First-principles data

1. Cd3Hg3Se5Te (space group P3m1), -0.5% biaxial strain in the (10-10) plane: LDA ΔE vs. the undeformed cell 0.258 meV/atom, average in-plane stress (σxx + σyy)/2 (tensile > 0) -0.311 GPa
2. Be3Se4Zn (space group P-43m, cubic), (110) biaxial strain, ε = +0.5%: PET-MAD-S 1.6 (machine-learned potential) ΔE vs. the undeformed cell 0.479 meV/atom, average in-plane stress (σxx + σyy)/2 (tensile > 0) 0.814 GPa
3. PbSiO3 (space group Pm-3m), -3% biaxial strain in the (001) plane: BLYP ΔE vs. the undeformed cell 13.13 meV/atom, average in-plane stress (σxx + σyy)/2 (tensile > 0) -6.610 GPa
4. Al2B2InN5 (space group Imm2, orthorhombic), uniaxial strain ε = -3% along [001]: PBEsol ΔE vs. the undeformed cell 8.499 meV/atom, uniaxial normal stress (compression negative) -9.556 GPa
5. Br3Cl5Sr4 (space group Pm, monoclinic), +5.4% shear deformation between [100] and [010]: PBEsol ΔE vs. the undeformed cell 2.672 meV/atom, stress in shear 0.510 GPa
6. CdO3Sr2 (space group Imm2, orthorhombic), (001) biaxial strain, ε = +0.8%: PBEsol ΔE vs. the undeformed cell 1.161 meV/atom, average in-plane stress (σxx + σyy)/2 (tensile > 0) 1.480 GPa
7. Ba2SSeTe2 (space group P1, triclinic), under biaxial strain of +2.4% in the (001) plane, other dimensions fixed: PET-OMat-S (machine-learned potential) ΔE vs. the undeformed cell 7.418 meV/atom, average in-plane stress (σxx + σyy)/2 (tensile > 0) 1.214 GPa
8. FePdPtTa (space group I-4m2, tetragonal), under biaxial strain of +2% in the (001) plane, other dimensions fixed: EAM (force field) (remark: doubtful: it relaxed to a cell whose proportions differ from the given one's by over 8%) ΔE vs. the undeformed cell 15.29 meV/atom, average in-plane stress (σxx + σyy)/2 (tensile > 0) 7.901 GPa
9. Hf2N2S (space group P-3m1, trigonal), uniaxial strain ε = +1.5% along [0001]: PBEsol ΔE vs. the undeformed cell 2.117 meV/atom, uniaxial normal stress (compression negative) 3.441 GPa
10. β-MoSi2 (space group P6222, hexagonal), (10-10) biaxial strain, ε = -2.4%: PET-OMat-S+D3(BJ) (machine-learned potential) ΔE vs. the undeformed cell 24.91 meV/atom, average in-plane stress (σxx + σyy)/2 (tensile > 0) -13.31 GPa
11. Bi2O5Si (space group Cmc21, orthorhombic), uniaxial strain ε = -2% along [100]: PET-OMAD-S+D3(BJ) (machine-learned potential) ΔE vs. the undeformed cell 1.617 meV/atom, uniaxial normal stress (compression negative) -1.882 GPa
12. rock-salt SrO (space group Fm-3m), +0.75% uniaxial strain along [001]: r²SCAN ΔE vs. the undeformed cell 0.430 meV/atom, uniaxial normal stress (compression negative) 1.188 GPa
13. Cu2MgS4Si (space group Pmn21, orthorhombic), (010) biaxial strain, ε = -3.6%: r²SCAN ΔE vs. the undeformed cell 20.23 meV/atom, average in-plane stress (σxx + σyy)/2 (tensile > 0) -4.755 GPa
14. O4PtRu (space group Cmmm, orthorhombic), (001) biaxial strain, ε = -2.4%: SevenNet-0 (machine-learned potential) ΔE vs. the undeformed cell 9.559 meV/atom, average in-plane stress (σxx + σyy)/2 (tensile > 0) -5.962 GPa
15. Al2Y (space group P6/mmm, hexagonal), (0001) biaxial strain, ε = -2%: TPSS (remark: doubtful) ΔE vs. the undeformed cell 8.782 meV/atom
16. w-BN (space group P63mc, hexagonal), +2.25% shear deformation between [1-100] and [11-20]: r²SCAN ΔE vs. the undeformed cell 3.920 meV/atom, stress in shear 9.467 GPa